Computed values

When molybdenum substituting for silicon in 4H-carborundum [P6_3mc, #186] (4H polytype, charge +1, spin 1/2, on the quasi-cubic site of Si, about Cs symmetry, nucleus: Si with 4 C at 1.88 to 1.90 Å, 3.18 Å from the atom with the most spin, mean of 6 alike) is calculated with r²SCAN on HSE06 geometries (remark: the isotropic part lacks core polarization), the A_iso(²⁹Si) is -41.6 MHz and the ²⁹Si dipolar hyperfine coupling T (A∥ = a_iso + 2T) is -2.78 MHz.
When a pair made of aluminum substituting for silicon and aluminum substituting for silicon in disilicon dinitride oxide [Cmc2_1, #36] (charge 0, spin 1, about C1 symmetry, nucleus: Si with 1 O at 1.61 Å and 3 N at 1.71 to 1.73 Å, 1.73 Å from the atom with the most spin) is calculated with PBEsol on HSE06 geometries (remark: the isotropic part lacks core polarization), the A_iso(²⁹Si) is 10.4 MHz and the ²⁹Si dipolar hyperfine coupling T (A∥ = a_iso + 2T) is -0.29 MHz.
We ran HSE06 on a pair made of a substitutional gold impurity and an interstitial manganese atom in elemental silicon (charge +1, spin 3/2, about C3v symmetry, nucleus: Si with 3 Si at 2.35 to 2.37 Å, 1 Au at 2.50 Å and 1 Mn at 2.72 Å, 2.72 Å from the atom with the most spin, mean of 3 alike) (remark: may be spin-contaminated; sensitive to the k-mesh; the isotropic part lacks core polarization) and found that its A_iso(²⁹Si) is 26.1 MHz and its ²⁹Si dipolar hyperfine coupling T (A∥ = a_iso + 2T) is 8.52 MHz.
We ran PBEsol on HSE06 geometries on a pair made of antisite silicon on the hafnium sublattice and antisite silicon on the hafnium sublattice in zircon-type hafnium(IV) silicate (charge +2, spin 1, about C1 symmetry, nucleus: Si with 4 O at 1.60 to 1.70 Å, 1.7 Å from the atom with the most spin) (remark: the isotropic part lacks core polarization) and found that its A_iso(²⁹Si) is 14.9 MHz and its ²⁹Si dipolar hyperfine coupling T (A∥ = a_iso + 2T) is -0.32 MHz.
When Hf on Si's site next to Hf on Si's site in β-Si3N4 [P63/m] (charge -1, spin 1/2, about C1 symmetry, nucleus: Si with 4 N at 1.64 to 1.74 Å, 3.1 Å from the atom with the most spin) is calculated with DD-PBE0 on HSE06 geometries (remark: the isotropic part lacks core polarization), the A_iso(²⁹Si) is -62.3 MHz and the ²⁹Si dipolar hyperfine coupling T (A∥ = a_iso + 2T) is -3.20 MHz.
When tungsten substituting for silicon in zinc-blende Si0.5Ge0.5 (an ordered alloy, charge 0, spin 1, about Td symmetry, nucleus: Si with 4 Ge at 2.40 Å, 3.95 Å from the atom with the most spin, mean of 12 alike) is calculated with HSE06 (remark: the isotropic part lacks core polarization), the A_iso(²⁹Si) is -17.0 MHz and the ²⁹Si dipolar hyperfine coupling T (A∥ = a_iso + 2T) is -0.95 MHz.